Computed values

HSE06 gives V_O near the SiO2/4H-SiC interface, polar (0001) and (000-1) faces (a-SiO2, 3.1 Å from interface 1 with the Si-terminated (0001) face of 4H-SiC, 2-Si-bonded site) (remark: one site in one model) a total spin magnetic moment (q = +2) of 0.00 Bohr magnetons and a closest Si–Si distance across the vacancy at charge +2 of 4.74 angstrom.

r2SCAN+rVV10 predicts that the reaction O-H* + MoOF4 → O-MoOF3* + HF on methylated a-SiO2 slab modeling SiOCH, bearing 2.8 Si-CH3 groups and 1.4 OH groups per nm² (1.45 nm² periodic slab model) (remark: not checked against measurements; one patch of a glass that a learned potential made; the slab may have a lower form) has a ΔE, separated reactants → adsorbed products of -0.61 eV, a net reaction energy with reactants and products at infinite separation of -0.03 eV and a gaseous product desorption energy of 0.58 eV.